DFT results

a-SiO2 with 4.1 surface OH sites per nm², etch step (*O)2SiF2 + H2(g) → (*O)SiHF2 + *OH (H2 breaking the Si-O back bond; once the site has reacted with 1 HF), attack on the 1.61 Å bond of the Si with pre-reaction bonds to F (1.57, 1.58 Å) and O (1.60, 1.61 Å), in a cell of 1.45 nm²
functional: r2SCAN+rVV10
remark: one patch of a glass that a learned potential made; one site of one small amorphous model; the surface is metastable, as it has a lower form; charges from the smooth valence density
total Bader charge of the atoms that came from the gas (at the transition state): -0.01 e
total Bader charge of the atoms that came from the gas (with the products adsorbed): 0.06 e